Relaxed structures from a DFT study of CHF3 adsorbed on hydroxylated β-Ga2O3(010), with 5.8 terminal OH and 5.8 bridging OH per nm²

They can include metastable forms and reference structures, such as a clean host or a free molecule. Learned potentials proposed many of the starting structures, and made any amorphous part.

A slab (CF3Ga48H33O88), relaxed in r2SCAN+rVV10 with the first 64 atoms held:
173
Lattice="11.595 0 0 -2.9132 11.8541 0 0 0 29" pbc="T T F"
H 0.086 2.013 5
H 5.877 2.017 5.003
H 3.481 5.823 5.08
H 9.279 5.826 5.08
H 0.776 6.104 5.14
H 6.575 6.106 5.142
H 3.143 9.469 5.338
H 8.938 9.467 5.337
O 2.661 6.245 5.365
O 8.458 6.245 5.366
O -0.102 5.953 5.536
O 5.697 5.956 5.538
O 2.764 10.25 5.752
O 8.56 10.249 5.751
O -0.211 1.915 5.909
O 5.583 1.913 5.912
H -0.789 7.461 6.334
H 5.008 7.463 6.335
H 4.661 0.448 6.402
H 10.461 0.448 6.402
H -1.98 11.414 6.382
H 3.818 11.414 6.382
H 4.384 3.201 6.571
H 10.173 3.206 6.567
Ga 0.117 4.928 7.009
Ga 5.914 4.929 7.009
Ga 2.827 6.977 6.999
Ga 8.624 6.977 7
O 1.466 0.061 7.066
O 7.263 0.061 7.067
O -1.32 7.886 7.054
O 4.476 7.888 7.054
O 1.3 11.826 7.138
O 7.098 11.827 7.137
O 1.547 3.789 7.156
O 7.344 3.789 7.156
O 4.306 3.982 7.152
O 10.102 3.982 7.155
O 1.374 8.075 7.207
O 7.172 8.075 7.207
Ga 1.709 9.922 7.244
Ga 7.506 9.922 7.244
Ga 1.116 1.959 7.26
Ga 6.912 1.959 7.261
Ga 2.921 4.041 8.534
Ga 8.717 4.042 8.535
Ga 4.236 1.048 8.644
Ga 10.034 1.049 8.644
O 2.686 2.036 8.598
O 8.483 2.036 8.598
O 0.06 5.902 8.586
O 5.857 5.903 8.587
O 2.857 5.961 8.554
O 8.654 5.961 8.554
Ga -0.029 7.827 8.558
Ga 5.768 7.827 8.558
O 0.17 9.835 8.603
O 5.967 9.835 8.604
Ga -1.381 10.825 8.586
Ga 4.416 10.825 8.587
O 2.834 9.941 8.747
O 8.632 9.941 8.747
O 0.025 1.931 8.768
O 5.823 1.93 8.769
O 4.149 3.978 10.05
O 9.948 3.979 10.047
O -1.294 7.879 10.04
O 4.504 7.879 10.04
O 1.542 3.848 10.135
O 7.339 3.847 10.133
Ga -0.035 4.838 10.069
Ga 5.761 4.837 10.068
Ga 2.897 7.001 10.075
Ga 8.694 7.001 10.074
O 1.33 8.013 10.139
O 7.128 8.013 10.138
O 4.276 0.047 10.186
O 10.073 0.049 10.188
Ga 1.329 1.87 10.22
Ga 7.128 1.868 10.221
Ga 1.55 9.991 10.212
Ga 7.347 9.992 10.211
O -1.401 11.815 10.157
O 4.396 11.813 10.158
Ga 2.985 4.043 11.569
Ga 8.782 4.042 11.56
O 0.049 5.902 11.569
O 5.843 5.898 11.57
O 2.814 5.961 11.595
O 8.611 5.959 11.593
Ga -0.128 7.819 11.564
Ga 5.672 7.816 11.564
O 0.09 9.8 11.648
O 5.889 9.8 11.645
Ga 4.353 1.067 11.727
Ga 10.151 1.063 11.733
O 0.172 1.923 11.742
O 5.97 1.923 11.744
O 2.775 2.059 11.658
O 8.574 2.059 11.659
O 2.709 9.935 11.743
O 8.507 9.941 11.742
Ga -1.477 10.816 11.713
Ga 4.319 10.81 11.712
O 4.283 4.004 13.012
O 10.087 4.009 13.001
O -1.413 7.845 13.02
O 4.385 7.85 13.019
Ga 0.081 4.894 13.089
Ga 5.871 4.888 13.089
Ga 2.803 6.959 13.141
Ga 8.597 6.957 13.138
O 4.267 0.023 13.24
O 1.636 3.909 13.177
O 7.43 3.906 13.174
O 1.246 7.948 13.164
O 7.043 7.943 13.154
Ga 1.445 9.954 13.229
Ga 7.239 9.953 13.222
O 10.067 0.028 13.254
Ga 1.409 1.901 13.257
Ga 7.208 1.891 13.261
O -1.439 11.83 13.266
O 4.363 11.823 13.263
Ga 3.199 3.998 14.541
Ga 8.993 3.994 14.51
Ga 5.502 7.848 14.529
Ga -0.297 7.851 14.531
O 2.795 2.15 14.625
O 8.586 2.157 14.63
O 0.115 5.957 14.607
O 5.912 5.956 14.604
O 0.04 9.7 14.591
O 5.846 9.693 14.584
O 0.021 1.989 14.651
O 5.832 1.95 14.656
O 2.871 5.895 14.677
O 8.656 5.889 14.676
O 2.741 9.893 14.739
O 8.54 9.868 14.729
Ga 4.224 1.012 14.801
Ga 10.018 1.021 14.818
Ga -1.413 10.796 14.805
Ga 4.396 10.794 14.807
H -0.133 2.823 15.145
H 5.724 2.756 15.203
H -0.319 5.471 15.346
H 5.464 5.461 15.332
H 3.393 6.403 15.366
H 9.192 6.389 15.36
H 7.997 10.269 15.446
H 2.206 10.298 15.462
O 4.582 4.029 15.838
O 10.33 4.04 15.842
O -1.348 7.514 16.023
O 4.456 7.52 16.026
O 1.493 11.838 16.276
O 7.338 11.847 16.288
H -1.734 8.289 16.441
O 4.583 11.522 16.44
O -1.35 11.586 16.428
H 4.087 8.298 16.454
F 1.645 3.949 16.554
H 6.698 0.128 16.727
H 1.629 1.926 16.721
H -2.258 11.744 16.732
H 0.632 11.678 16.692
H 6.462 11.685 16.685
H 10.08 3.922 16.762
H 4.305 3.98 16.757
C 1.644 2.824 17.34
F 0.582 2.913 18.141
F 2.751 2.887 18.094

A slab (CF3Ga48H33O88), relaxed in r2SCAN+rVV10 with the first 64 atoms held:
173
Lattice="11.595 0 0 -2.9132 11.8541 0 0 0 29" pbc="T T F"
H 0.086 2.013 5
H 5.877 2.017 5.003
H 3.481 5.823 5.08
H 9.279 5.826 5.08
H 0.776 6.104 5.14
H 6.575 6.106 5.142
H 3.143 9.469 5.338
H 8.938 9.467 5.337
O 2.661 6.245 5.365
O 8.458 6.245 5.366
O -0.102 5.953 5.536
O 5.697 5.956 5.538
O 2.764 10.25 5.752
O 8.56 10.249 5.751
O -0.211 1.915 5.909
O 5.583 1.913 5.912
H -0.789 7.461 6.334
H 5.008 7.463 6.335
H 4.661 0.448 6.402
H 10.461 0.448 6.402
H -1.98 11.414 6.382
H 3.818 11.414 6.382
H 4.384 3.201 6.571
H 10.173 3.206 6.567
Ga 0.117 4.928 7.009
Ga 5.914 4.929 7.009
Ga 2.827 6.977 6.999
Ga 8.624 6.977 7
O 1.466 0.061 7.066
O 7.263 0.061 7.067
O -1.32 7.886 7.054
O 4.476 7.888 7.054
O 1.3 11.826 7.138
O 7.098 11.827 7.137
O 1.547 3.789 7.156
O 7.344 3.789 7.156
O 4.306 3.982 7.152
O 10.102 3.982 7.155
O 1.374 8.075 7.207
O 7.172 8.075 7.207
Ga 1.709 9.922 7.244
Ga 7.506 9.922 7.244
Ga 1.116 1.959 7.26
Ga 6.912 1.959 7.261
Ga 2.921 4.041 8.534
Ga 8.717 4.042 8.535
Ga 4.236 1.048 8.644
Ga 10.034 1.049 8.644
O 2.686 2.036 8.598
O 8.483 2.036 8.598
O 0.06 5.902 8.586
O 5.857 5.903 8.587
O 2.857 5.961 8.554
O 8.654 5.961 8.554
Ga -0.029 7.827 8.558
Ga 5.768 7.827 8.558
O 0.17 9.835 8.603
O 5.967 9.835 8.604
Ga -1.381 10.825 8.586
Ga 4.416 10.825 8.587
O 2.834 9.941 8.747
O 8.632 9.941 8.747
O 0.025 1.931 8.768
O 5.823 1.93 8.769
O 4.151 3.979 10.047
O -1.294 7.879 10.04
O 4.503 7.88 10.04
O 1.541 3.847 10.133
O 7.339 3.849 10.135
O 9.946 3.979 10.05
Ga -0.036 4.837 10.068
Ga 5.762 4.839 10.069
Ga 2.897 7.002 10.074
Ga 8.694 7.001 10.075
O 1.33 8.013 10.138
O 7.127 8.014 10.139
O 4.275 0.048 10.188
O 10.073 0.048 10.186
Ga 1.329 1.869 10.22
Ga 7.127 1.87 10.22
Ga 1.549 9.992 10.211
Ga 7.347 9.992 10.212
O -1.402 11.814 10.157
O 4.396 11.815 10.158
Ga 2.984 4.042 11.56
Ga 8.782 4.043 11.569
O 0.045 5.899 11.569
O 5.845 5.904 11.57
O 2.813 5.959 11.593
O 8.61 5.961 11.596
Ga -0.127 7.816 11.564
Ga 5.669 7.82 11.565
O 0.091 9.8 11.645
O 5.887 9.8 11.649
Ga 4.353 1.063 11.733
Ga 10.15 1.067 11.727
O 0.172 1.923 11.744
O 5.968 1.923 11.742
O 2.776 2.059 11.66
O 8.571 2.06 11.659
O 2.709 9.941 11.743
O 8.505 9.936 11.743
Ga -1.479 10.811 11.711
Ga 4.32 10.816 11.714
O 4.289 4.01 13.001
O 10.079 4.005 13.012
O 4.383 7.846 13.02
O -1.414 7.851 13.018
Ga 0.072 4.889 13.089
Ga 5.877 4.896 13.089
Ga 2.799 6.957 13.138
Ga 8.598 6.96 13.14
O 10.063 0.024 13.241
O 1.631 3.906 13.174
O 7.432 3.91 13.178
O 1.244 7.944 13.154
O 7.042 7.949 13.165
Ga 1.44 9.953 13.223
Ga 7.241 9.955 13.229
O 4.268 0.027 13.253
Ga 1.409 1.891 13.261
Ga 7.204 1.902 13.258
O -1.436 11.823 13.263
O 4.356 11.831 13.267
Ga 3.194 3.995 14.509
Ga 8.995 3.999 14.54
Ga -0.298 7.848 14.529
Ga 5.498 7.852 14.532
O 2.787 2.157 14.631
O 8.59 2.152 14.627
O 0.113 5.957 14.603
O 5.911 5.96 14.607
O 0.046 9.694 14.584
O 5.835 9.702 14.591
O 0.032 1.95 14.657
O 5.816 1.99 14.65
O 2.857 5.889 14.676
O 8.666 5.896 14.677
O 2.741 9.869 14.73
O 8.537 9.894 14.74
Ga 4.218 1.021 14.817
Ga 10.018 1.014 14.803
Ga -1.403 10.796 14.807
Ga 4.383 10.797 14.806
H 5.658 2.827 15.138
H -0.074 2.756 15.204
H -0.335 5.461 15.331
H 5.479 5.473 15.347
H 3.393 6.389 15.36
H 9.189 6.404 15.365
H 2.197 10.271 15.446
H 8.002 10.299 15.463
O 4.533 4.04 15.84
O 10.379 4.032 15.837
O -1.345 7.521 16.026
O 4.446 7.517 16.023
O 1.538 11.848 16.288
O 7.286 11.838 16.277
H 4.055 8.291 16.436
O -1.217 11.525 16.439
O 4.442 11.589 16.428
H -1.716 8.299 16.451
F 7.43 3.956 16.555
H 0.899 0.132 16.725
H 7.411 1.933 16.705
H 0.663 11.687 16.685
H 3.534 11.746 16.731
H 6.425 11.679 16.693
H 4.29 3.906 16.759
H 10.103 3.989 16.757
C 7.434 2.825 17.331
F 6.38 2.911 18.143
F 8.549 2.878 18.075

A slab (CF3Ga48H33O88), relaxed in r2SCAN+rVV10 with the first 64 atoms held:
173
Lattice="11.595 0 0 -2.9132 11.8541 0 0 0 29" pbc="T T F"
H 0.086 2.013 5
H 5.877 2.017 5.003
H 3.481 5.823 5.08
H 9.279 5.826 5.08
H 0.776 6.104 5.14
H 6.575 6.106 5.142
H 3.143 9.469 5.338
H 8.938 9.467 5.337
O 2.661 6.245 5.365
O 8.458 6.245 5.366
O -0.102 5.953 5.536
O 5.697 5.956 5.538
O 2.764 10.25 5.752
O 8.56 10.249 5.751
O -0.211 1.915 5.909
O 5.583 1.913 5.912
H -0.789 7.461 6.334
H 5.008 7.463 6.335
H 4.661 0.448 6.402
H 10.461 0.448 6.402
H -1.98 11.414 6.382
H 3.818 11.414 6.382
H 4.384 3.201 6.571
H 10.173 3.206 6.567
Ga 0.117 4.928 7.009
Ga 5.914 4.929 7.009
Ga 2.827 6.977 6.999
Ga 8.624 6.977 7
O 1.466 0.061 7.066
O 7.263 0.061 7.067
O -1.32 7.886 7.054
O 4.476 7.888 7.054
O 1.3 11.826 7.138
O 7.098 11.827 7.137
O 1.547 3.789 7.156
O 7.344 3.789 7.156
O 4.306 3.982 7.152
O 10.102 3.982 7.155
O 1.374 8.075 7.207
O 7.172 8.075 7.207
Ga 1.709 9.922 7.244
Ga 7.506 9.922 7.244
Ga 1.116 1.959 7.26
Ga 6.912 1.959 7.261
Ga 2.921 4.041 8.534
Ga 8.717 4.042 8.535
Ga 4.236 1.048 8.644
Ga 10.034 1.049 8.644
O 2.686 2.036 8.598
O 8.483 2.036 8.598
O 0.06 5.902 8.586
O 5.857 5.903 8.587
O 2.857 5.961 8.554
O 8.654 5.961 8.554
Ga -0.029 7.827 8.558
Ga 5.768 7.827 8.558
O 0.17 9.835 8.603
O 5.967 9.835 8.604
Ga -1.381 10.825 8.586
Ga 4.416 10.825 8.587
O 2.834 9.941 8.747
O 8.632 9.941 8.747
O 0.025 1.931 8.768
O 5.823 1.93 8.769
O 4.149 3.978 10.05
O 9.948 3.979 10.047
O -1.294 7.88 10.039
O 4.504 7.879 10.04
O 1.542 3.848 10.135
O 7.339 3.847 10.133
Ga -0.035 4.838 10.068
Ga 5.761 4.837 10.068
Ga 2.897 7.001 10.074
Ga 8.694 7.002 10.074
O 1.329 8.014 10.139
O 7.127 8.013 10.138
O 4.275 0.047 10.187
O 10.072 0.048 10.188
Ga 1.329 1.87 10.22
Ga 7.128 1.868 10.221
Ga 1.549 9.991 10.212
Ga 7.347 9.992 10.21
O -1.401 11.815 10.156
O 4.395 11.814 10.158
Ga 2.985 4.043 11.569
Ga 8.782 4.042 11.56
O 0.048 5.903 11.569
O 5.843 5.898 11.569
O 2.813 5.961 11.595
O 8.611 5.959 11.593
Ga -0.128 7.819 11.564
Ga 5.671 7.816 11.564
O 0.089 9.8 11.648
O 5.889 9.8 11.645
Ga 4.352 1.067 11.727
Ga 10.15 1.063 11.733
O 0.171 1.923 11.742
O 5.97 1.923 11.744
O 2.774 2.06 11.658
O 8.573 2.059 11.659
O 2.708 9.936 11.743
O 8.507 9.941 11.742
Ga -1.478 10.816 11.713
Ga 4.319 10.81 11.711
O 4.282 4.004 13.012
O 10.087 4.01 13.001
O -1.414 7.846 13.02
O 4.384 7.851 13.018
Ga 0.08 4.895 13.088
Ga 5.87 4.889 13.089
Ga 2.802 6.959 13.14
Ga 8.597 6.957 13.138
O 4.266 0.024 13.24
O 1.635 3.909 13.177
O 7.429 3.906 13.174
O 1.246 7.949 13.164
O 7.042 7.943 13.154
Ga 1.444 9.954 13.229
Ga 7.238 9.953 13.222
O 10.066 0.027 13.253
Ga 1.406 1.902 13.258
Ga 7.207 1.891 13.261
O -1.441 11.831 13.267
O 4.362 11.823 13.263
Ga 3.198 3.998 14.54
Ga 8.992 3.994 14.51
Ga 5.501 7.848 14.529
Ga -0.298 7.852 14.531
O 2.794 2.15 14.625
O 8.585 2.157 14.631
O 0.115 5.959 14.606
O 5.911 5.956 14.604
O 0.039 9.701 14.59
O 5.845 9.693 14.584
O 0.019 1.99 14.651
O 5.83 1.951 14.657
O 2.87 5.895 14.677
O 8.655 5.889 14.677
O 2.74 9.894 14.739
O 8.539 9.867 14.728
Ga 4.222 1.013 14.802
Ga 10.017 1.02 14.817
Ga -1.414 10.796 14.804
Ga 4.395 10.795 14.807
H -0.142 2.828 15.137
H 5.722 2.757 15.203
H -0.316 5.473 15.346
H 5.462 5.46 15.331
H 3.392 6.403 15.366
H 9.191 6.389 15.36
H 7.996 10.267 15.445
H 2.205 10.299 15.463
O 4.581 4.031 15.837
O 10.333 4.039 15.839
O -1.348 7.515 16.023
O 4.453 7.521 16.025
O 1.491 11.838 16.276
O 7.337 11.845 16.287
H -1.734 8.29 16.441
O 4.582 11.524 16.439
O -1.354 11.583 16.428
H 4.084 8.298 16.453
F 1.637 3.946 16.561
H 6.698 0.131 16.726
H 1.617 1.922 16.695
H -2.262 11.742 16.731
H 0.63 11.68 16.694
H 6.461 11.684 16.684
H 10.09 3.905 16.758
H 4.304 3.986 16.756
C 1.639 2.809 17.329
F 0.584 2.889 18.14
F 2.752 2.857 18.076

A slab (CF3Ga48H33O88), relaxed in r2SCAN+rVV10 with the first 64 atoms held:
173
Lattice="11.595 0 0 -2.9132 11.8541 0 0 0 29" pbc="T T F"
H 0.086 2.013 5
H 5.877 2.017 5.003
H 3.481 5.823 5.08
H 9.279 5.826 5.08
H 0.776 6.104 5.14
H 6.575 6.106 5.142
H 3.143 9.469 5.338
H 8.938 9.467 5.337
O 2.661 6.245 5.365
O 8.458 6.245 5.366
O -0.102 5.953 5.536
O 5.697 5.956 5.538
O 2.764 10.25 5.752
O 8.56 10.249 5.751
O -0.211 1.915 5.909
O 5.583 1.913 5.912
H -0.789 7.461 6.334
H 5.008 7.463 6.335
H 4.661 0.448 6.402
H 10.461 0.448 6.402
H -1.98 11.414 6.382
H 3.818 11.414 6.382
H 4.384 3.201 6.571
H 10.173 3.206 6.567
Ga 0.117 4.928 7.009
Ga 5.914 4.929 7.009
Ga 2.827 6.977 6.999
Ga 8.624 6.977 7
O 1.466 0.061 7.066
O 7.263 0.061 7.067
O -1.32 7.886 7.054
O 4.476 7.888 7.054
O 1.3 11.826 7.138
O 7.098 11.827 7.137
O 1.547 3.789 7.156
O 7.344 3.789 7.156
O 4.306 3.982 7.152
O 10.102 3.982 7.155
O 1.374 8.075 7.207
O 7.172 8.075 7.207
Ga 1.709 9.922 7.244
Ga 7.506 9.922 7.244
Ga 1.116 1.959 7.26
Ga 6.912 1.959 7.261
Ga 2.921 4.041 8.534
Ga 8.717 4.042 8.535
Ga 4.236 1.048 8.644
Ga 10.034 1.049 8.644
O 2.686 2.036 8.598
O 8.483 2.036 8.598
O 0.06 5.902 8.586
O 5.857 5.903 8.587
O 2.857 5.961 8.554
O 8.654 5.961 8.554
Ga -0.029 7.827 8.558
Ga 5.768 7.827 8.558
O 0.17 9.835 8.603
O 5.967 9.835 8.604
Ga -1.381 10.825 8.586
Ga 4.416 10.825 8.587
O 2.834 9.941 8.747
O 8.632 9.941 8.747
O 0.025 1.931 8.768
O 5.823 1.93 8.769
O 4.15 3.978 10.047
O 9.947 3.979 10.05
O -1.293 7.88 10.04
O 4.503 7.88 10.04
O 1.541 3.848 10.133
O 7.34 3.847 10.133
Ga -0.036 4.838 10.068
Ga 5.763 4.835 10.065
Ga 2.896 7.003 10.072
Ga 8.696 7.001 10.074
O 1.33 8.015 10.138
O 7.127 8.012 10.139
O 10.075 0.047 10.187
O 4.276 0.05 10.19
Ga 1.33 1.868 10.221
Ga 7.128 1.868 10.22
Ga 1.549 9.994 10.213
Ga 7.347 9.991 10.213
O -1.403 11.814 10.157
O 4.397 11.813 10.158
Ga 2.981 4.043 11.56
Ga 8.784 4.042 11.568
O 0.049 5.903 11.568
O 5.844 5.898 11.567
O 2.814 5.962 11.592
O 8.611 5.96 11.593
Ga -0.126 7.82 11.565
Ga 5.671 7.814 11.562
O 0.091 9.803 11.647
O 5.891 9.794 11.647
Ga 4.355 1.068 11.734
Ga 10.153 1.063 11.731
O 0.172 1.926 11.743
O 5.972 1.927 11.745
O 2.775 2.061 11.658
O 8.577 2.058 11.656
O 2.707 9.941 11.746
O 8.506 9.934 11.746
Ga -1.479 10.812 11.713
Ga 4.322 10.809 11.713
O 4.281 4.007 13.003
O 10.082 4.018 13.012
O -1.414 7.844 13.02
O 4.385 7.847 13.022
Ga 0.077 4.896 13.088
Ga 5.879 4.871 13.075
Ga 8.601 6.949 13.142
Ga 2.797 6.968 13.131
O 10.067 0.028 13.248
O 1.633 3.913 13.175
O 7.442 3.909 13.169
O 7.044 7.934 13.171
O 1.243 7.95 13.155
Ga 1.443 9.966 13.231
Ga 7.244 9.957 13.233
O 4.271 0.04 13.258
Ga 1.408 1.893 13.261
Ga 7.222 1.892 13.254
O -1.436 11.825 13.264
O 4.364 11.824 13.262
Ga 3.191 3.996 14.514
Ga 9.003 3.993 14.54
Ga 5.513 7.844 14.52
Ga -0.294 7.852 14.528
O 0.025 1.962 14.646
O 5.824 1.979 14.632
O 2.78 2.163 14.631
O 8.591 2.157 14.622
O 5.88 5.921 14.604
O 0.113 5.959 14.607
O 0.043 9.697 14.584
O 5.84 9.694 14.577
O 2.853 5.908 14.673
O 8.65 5.9 14.697
O 2.742 9.88 14.734
O 8.538 9.89 14.743
Ga 4.215 1.036 14.825
Ga 10.013 1.017 14.817
Ga -1.405 10.8 14.811
Ga 4.391 10.795 14.806
H -0.052 2.751 15.218
H 5.867 2.695 15.285
H 5.343 5.439 15.283
H -0.339 5.459 15.33
H 3.382 6.389 15.363
H 9.21 6.411 15.359
H 2.212 10.289 15.458
H 8.004 10.314 15.459
O 10.369 4.043 15.851
O 4.466 4.081 15.901
O -1.35 7.519 16.02
O 4.545 7.508 16.068
O 4.448 0.002 16.286
O 7.317 11.832 16.278
H -1.734 8.298 16.434
O -1.232 11.533 16.442
O 4.553 11.517 16.444
H 4.212 8.293 16.512
F 7.385 3.97 16.579
H 0.862 0.1 16.731
H 6.639 0.062 16.74
H 0.662 11.7 16.688
H 6.442 11.682 16.678
H 4.131 4.092 16.801
H 10.073 4.074 16.765
H 6.749 5.868 16.848
C 7.168 5.033 17.408
F 8.349 5.349 17.95
F 6.351 4.619 18.373
